Calculated properties

[LAK] Hf5CPN3 (Cm) (remark: doubtful: it includes the strain energy of another functional's geometry): energy of mixing from Hf5CN4 and Hf5CP4 in the I4/m structure = 171.2 meV/atom